HSE06 hybrid DFT predicts that the point defect Mo_Ti in rutile TiO2 (space group No. 136) (charge 0, spin 1, about C2h symmetry, nucleus: Ti with 6 O at 1.89 to 2.00 Å, 2.97 Å from the atom with the most spin, mean of 2 alike) (remark: hardly checked against measurements for such a metal) has a principal ⁴⁷Ti hyperfine value (smallest in size) of -2.89 MHz, a principal ⁴⁷Ti hyperfine value (middle in size) of -2.95 MHz, a principal ⁴⁷Ti hyperfine value (largest in size) of -2.99 MHz and a core-polarization part of the isotropic ⁴⁷Ti hyperfine coupling of 0.68 MHz.